We ran r2SCAN meta-GGA on a Ga atom (bonded to 4 O; 3.66 Å from the defect) at an O vacancy (charge +2; the missing O was bonded to 2 Ga and 1 Zn; nearest metals Ga at 2.0 Å, Ga at 2.4 Å, Zn at 2.7 Å, Ga at 3.5 Å and Ga at 3.7 Å) in amorphous oxide of Ga and Zn in the atomic ratio 1:1 (remark: such values missed their lab check; a learned potential made the glass) and found that its ⁷¹Ga QCC (C_Q) is -20.3 MHz and its asymmetry parameter η of the electric field gradient tensor is 0.86.
We ran PBEsol ΔSCF on HSE06 geometries on an O atom (bonded to 1 Si at 1.59 Å and 1 Ga at 1.79 Å with an angle of 129°; 3.7 Å from the defect's centre; 0.9 Å into the amorphous SiO2 from the interface at the Ga face (0001) of GaN) at an N vacancy with added F (charge 0; 0.2 Å into the GaN from the interface at the Ga face (0001) of GaN) in a stack of SiO2/GaN stack with interfaces on the polar GaN faces (remark: atoms' shifts narrowly missed their lab check; one small model of the interface) and found that its O 1s binding energy shift with respect to the same atom without the defect is -0.76 eV, its O 1s core-level shift in the initial-state approximation, with respect to the same atom in the absence of the defect is -1.14 eV and its O 1s chemical shift due to final-state effects, relative to the same atom in the defect-free system is 0.38 eV.
We ran RPBE on rescaled r2SCAN geometries on a substrate-free layer, 0.52 nm thick, parallel to the (0001) plane of Pt2Al3 (#164) (atomic layers: 5, termination: Al on Pt (both faces), unrelaxed first interlayer spacing: 0.97 Å, temperature: 300 K, current direction: [11-20]) (remark: not checked against measurements) and found that its ballistic conductance per width G/W at -0.2 eV relative to the Fermi level is 4.20 G₀/nm, its ballistic conductance per width G/W at -0.1 eV relative to the Fermi level is 5.06 G₀/nm, its ballistic conductance per width G/W at +0.1 eV relative to the Fermi level is 3.36 G₀/nm and its ballistic conductance per width G/W at +0.2 eV relative to the Fermi level is 2.63 G₀/nm.
We ran r2SCAN-D4//ωB97X-D3(BJ) on the product complex of the gas-phase ligand exchange Ru(acac)2(CO)2 + AlH3 → RuH(acac)(CO)2 + AlH2(acac) (singlet; acac: acetylacetonate) (remark: not checked against measurements) and found that its ΔH(298 K) relative to separated reactants is -307.5 kJ mol⁻¹.
We ran r2SCAN meta-GGA on an In atom (bonded to 6 O; 3.49 Å from the defect) at an O vacancy with one H 3.6 Å away (charge -1; as H on metal; the missing O was bonded to 3 In and 1 Ga; the metals nearest to the vacant site are Zn at 1.5 Å, Ga at 1.6 Å, In at 2.5 Å, Zn at 2.8 Å and Zn at 3.5 Å) in amorphous mixed oxide of indium, gallium and zinc in the atomic proportions 3:1:2 (remark: not checked against measurements; a learned potential made the glass; it may ionize in a larger cell; metals trap two of the electrons, and in HSE06 such forms are almost never as stable as charge +1; without the cell's charged background, about 0.2 eV higher per unit of positive charge; with the core hole its sign may differ) and found that its In 1s binding energy shift in the initial-state approximation, relative to the In mean in the pristine film is -0.41 eV and its change in the atom's initial-state In 1s binding energy on introducing the defect is -0.41 eV.
When the point defect Os_Zr in m-ZrO2 (charge -1, spin 1/2, about C1 symmetry, nucleus: Zr with 7 O at 2.04 to 2.29 Å, 3.34 Å from the atom with the most spin) is calculated with HSE06 hybrid DFT (remark: not checked against measurements), the ⁹¹Zr quadrupole coupling constant C_Q is -25.9 MHz and the η_Q is 0.24.
We ran r2SCAN meta-GGA on F migration by the interstitial mechanism in ZrB2 (P6/mmm) (at the highest saddle for diffusion in three dimensions, F next to 2 B) and found that its F Bader charge is -1.04 e and its V_Bader(F) is 7.7 Å³.
When CH2 adsorbed on the (100) facet of NiAl with Al as the terminating layer is calculated with r2SCAN+rVV10//rev-vdW-DF2 (remark: the same calculation in rev-vdW-DF2 missed its lab check), the formation energy w.r.t. CH4(g) + H2(g) is 0.13 eV.
When the (V_As + Zn_Ga) complex in zinc-blende GaAs (charge -1, spin 1/2, about Cs symmetry, nucleus: As with 4 Ga at 2.44 to 2.49 Å, 2.49 Å from the atom with the most spin, mean of 2 alike) is calculated with HSE06 hybrid DFT (remark: this charge is never the stable one; the isotropic part lacks core polarization; in a test radical the isotropic part was over 25% off the all-electron value), the ⁷⁵As isotropic hfcc is 127 MHz and the axial hyperfine interaction parameter b for ⁷⁵As (where A∥ = a + 2b) is 17.2 MHz.
We ran rev-vdW-DF2 on atomic H adsorbed on Al-terminated γ-TiAl(110) precovered with 8.8 H per nm² (surface cell area 1.37 nm²) (remark: this method missed its lab check on clean surfaces) and found that its formation energy w.r.t. H2 gas is -0.19 eV and its E_ads − E_ads(clean surface), positive if weaker is 0.38 eV.
We ran HSE06 on r2SCAN geometries on an O atom (bonded to 2 In and 1 Ga; 3.41 Å from the defect) at an O vacancy holding two H (charge 0; as two H on metals; the missing O was bonded to 3 In and 1 Ga; nearest metals In at 1.9 Å, In at 2.1 Å, Ga at 2.4 Å, In at 2.5 Å and In at 3.9 Å) in amorphous oxide of In and Ga in the atomic ratio 1:1 (remark: such values missed their lab check; a learned potential made the glass) and found that its ¹⁷O C_Q is 3.46 MHz.
When the band of the rock of CH3 bonded to Si (the 2nd highest in wavenumber of 3 such; one mode per cell) at the reacting site after the step SiMe2(NMe2)2 → SiMe2(NMe2)* + NMe2* on adsorbate-free monoclinic HfO2(-111) (cell area 1.3 nm²) is calculated with DFT (PBEsol) (remark: not checked against measurements; the product may have lower forms), the IR intensity per cell with the field normal to the surface is 0.0 km/mol.
We ran DFT (PBEsol) on the band of the Si-O stretch of OH bonded to Si (mixed with the bend of OH bonded to Si; motion of the slab's own bonds; 6 modes per cell) at the reacting site before the step O-H* + SiMe2(NMe2)2 → O-SiMe2(NMe2)* + HNMe2 on hydroxylated (101) face of α-cristobalite SiO2 with 4.9 OH nm⁻² present as single silanols (cell area 1.6 nm²) and found that its mean bond length ⟨r⟩ of the stretching bonds is 1.641 Å.
When S migration by the interstitial mechanism in Ni2Si (Pnma) (in the fastest direction, along [010], under 1 bar of S2, as if the solution stayed dilute and no compound formed) is calculated with PBEsol + harmonic transition-state theory on rescaled r2SCAN geometries and vibrations (remark: not checked against measurements; the small cell strains the interstitial, raising its energy; the small cell strains the saddle, raising its energy; an unconverged hop may be higher), the log10 P (permeability in atoms/m/s, T = 100 °C) is -31.7, the log10 P (permeability in atoms/m/s, T = 400 °C) is -10.1 and the log10 P (permeability in atoms/m/s, T = 800 °C) is 0.0.
When the point defect Ta_Al in alpha-Al2O3 (charge -3, spin 1/2, about C1 symmetry, nucleus: Ta with 6 O at 2.10 to 2.24 Å, part of the defect and with the most spin) is calculated with HSE06 hybrid DFT (remark: transition-metal guests' couplings missed their lab check; this charge is never the stable one; the orbital term is left out, and may be large; the isotropic part lacks core polarization; in a test radical the isotropic part was over 25% off the all-electron value), the tantalum-181 axial hyperfine constant (A∥ − a)/2 is -52.2 MHz.
When a C atom (in C5CrO5; bonded to O and Cr; one of 5 alike) of the adsorbed product of the step Cr(CO)6 → Cr(CO)5* + CO on β-Si3N4 (0001) facet functionalized with NH2 at 6.0/nm² and NH at 6.0/nm² (θ = 0.67 nm⁻²) is calculated with PBEsol ΔSCF on r2SCAN+rVV10 geometries (remark: its lab check passed, but had no case like this; the product may have lower forms; less sure, as electrons probably drifted into a level that the hole pulls down), the C 1s binding energy (referenced to the vacuum level of the adsorbate-free surface, calibrated to one measured line) is 290.84 eV.
When the amorphous oxide of Ga and Zn in the atomic ratio 5:1 (quenched structure 7, no defects) is calculated with LAK ΔSCF on r2SCAN geometries (remark: such values missed their lab check; a learned potential made the glass), the change in mean [BE(O 1s) − BE(Ga 2p)] vs. crystalline β-Ga2O3 is -0.01 eV and the shift in mean XPS binding energy difference (O 1s − Zn 2p), referenced to crystalline ZnO is -0.02 eV.
When substitutional Cr_Hf defect at the (010) 180° domain wall of Pca2_1 Hf0.5Zr0.5O2 (Pbca-like wall with tetragonal mode reversed and polar layers in registry, layered cation order along c, q = -1, defect at (0, 0, 0) in the nonpolar parent cell, one defect per 53 Å² of wall, wall motion with O passing through the cation plane) is calculated with LDA on r2SCAN+rVV10 geometries (remark: not checked against measurements; uncorrected for its images' field, which can attract the wall), the barrier to the wall stepping through the defect in the more favourable direction is 0.689 eV, the harder-direction activation barrier for a domain-wall step across the defect is 0.812 eV, the overall energy barrier for the domain wall to pass the defect, easier direction is 0.893 eV and the overall barrier to wall passage through the defect, higher-barrier direction is 0.903 eV.
When the etch step SF4(g) → F (on 1 Ni) + SF3 (on 2 Ni and 1 O), with the surface's Ni-O parted (SF4 breaking its S-F bond) on bare (100) facet of NiO (1.38 nm² surface cell) is calculated with RPBE//r2SCAN+rVV10 (remark: not checked against measurements; no Hubbard U), the ΔE from the separated reactants to the product is 0.24 eV.
When the point defect Pd_Ga in beta-Ga2O3 (#12) (charge -1, spin 1, on the Ga site with 6 O at a mean 2.00 Å, about Cs symmetry, nucleus: Ga with 6 O at 1.89 to 2.09 Å, 3.06 Å from the atom with the most spin, mean of 2 alike) is calculated with DD-PBE0 on HSE06 geometries, the nuclear quadrupole coupling constant (NQCC) of gallium-69 is -7.81 MHz and the integrated spin magnetization in the atom's Voronoi volume is -0.001 electrons.
When Ga on Hf's site next to La on Zr's site in HfZrO4 (Pc) (polar orthorhombic phase, Hf and Zr in alternate (001) planes, charge -1, spin 1/2, about C1 symmetry, nucleus: Ga with 5 O at 1.89 to 2.10 Å, part of the defect, 2.69 Å from the atom with the most spin) is calculated with HSE06 hybrid DFT (remark: this charge is never the stable one; the isotropic part lacks core polarization), the gallium-69 hyperfine parameter along the principal axis of weakest coupling is -28.6 MHz, the intermediate-magnitude principal value of the ⁶⁹Ga hyperfine tensor is -29.2 MHz and the principal value of A(⁶⁹Ga) with the greatest magnitude is -29.6 MHz.
We ran optB88-vdW//rev-vdW-DF2 on CH3OH(a) → CH2OH(a) + H(a) on Ru(10-15) precovered with 2.2 trimethylenemethane/nm² (1.35 nm² cell, tmm: trimethylenemethane) (remark: the same calculation in rev-vdW-DF2 missed its lab check on clean surfaces' barriers; the layer has a lower arrangement that the search missed; the barrier may be far too high, as the path may not begin at the reactant's lowest pose; counts from the reactant's rearranged layer; the top may be too high, as its layer is in a higher form than the reactant's; the search may have missed a lower arrangement of the layer) and found that its transition-state destabilization relative to the clean surface, both energies referenced to the gas (positive = less stable) is 0.38 eV.
We ran RPBE ΔSCF on r2SCAN+rVV10 geometries on a C atom (bonded to 3 H and Si; one of 3 alike) of intact adsorbed SiMe3(OMe) on bare, distorted (100) surface of cubic TaN (θ = 0.65 nm⁻²) (remark: its lab check passed, but had no case like this; the thin slab distorts; the surface is metastable, as it has a lower form; the slab is probably too thin, so it may be 0.4 eV off; at best metastable, as a reacted form is lower; a charge-transfer final state, so the main line may lie higher) and found that its C 1s binding energy (referenced to the Fermi level, calibrated to one measured line) is 285.98 eV.
We ran RPBE//rev-vdW-DF2 on the reaction Rh(CH2CHCHCH2)(Cp)* → Rh(Cp)* + CH2CHCHCH2* on Rh(111) precovered with 12.7 H per nm² (surface cell area 1.57 nm²) (remark: no saddle was found on the path) and found that its highest energy on the proposed pathway, relative to the vapor-phase reactant is 1.63 eV.